Simulation summary

DFT-r2SCAN predicts that CuP2O6 in No. 15 has a formation energy of -1.9 eV/atom.